First-principles data

According to PBE0, wurtzite AlN in P63mc has a calculated E$_{gap}$ of 6.35 eV. Experiment gives it a band gap of 6.0 eV (direct).